Simulation summary

Within PET-OMat-S (machine-learned potential), thallium silver titanium fluoride (Tl2AgTiF6) [Fm-3m] ((001) plane strained biaxially by +1.5%) is found to have an E_strain of 1.073 meV per atom and a mean in-plane stress (negative in compression) of 0.607 GPa.
Within GGA-PBEsol, magnesium copper oxide (Mg4CuO5) [I4/mmm] ((001) plane strained biaxially by +1%) is found to have a theoretical band gap of 0.00 eV.
vanadium niobium oxide (VNbO4) [I-4m2] (nonmagnetic calculation) was studied in GGA-PBEsol, where its lattice parameter along the a axis equals 3.901 Å, its c-axis lattice parameter equals 8.544 Å, its crystal density equals 5.310 g/cm³ and its mean nearest-neighbor separation equals 1.953 Å.
Within SCAN, 2H-Si (+2.4% strain applied along the [1-100] axis) is found to have an E_strain of 6.507 meV per atom and a σ (uniaxial, tension positive) of 4.352 GPa.
In3Al3N4P2 [P3m1] (P = 9 GPa) was studied in GGA-PBE, where its N(E) within ~0.4 eV of EF equals 0.098 states/eV per atom.
ordered TaSi0.5Ge0.5 [Pmm2] was studied in GGA-PBEsol, where its lowest optical-branch frequency at the BZ center (negative for an imaginary mode) equals 124.4 cm⁻¹.
Within AM05, lead germanide (PbGe7) [Pmm2] is found to have a V/N of 25.3 A^3/atom.
Within PET-MAD-S 1.6 (machine-learned potential), SnCSi6 [R3m] is found to have a stiffness matrix element C44 of 51.88 GPa, a VRH Poisson's ratio of 0.255, a Vickers hardness predicted by an empirical model of 8.489 GPa, a longitudinal wave velocity of the polycrystalline aggregate of 7.173 km/s, a vt (polycrystal) of 4.116 km/s and a Debye characteristic temperature from elastic data of 512.7 K.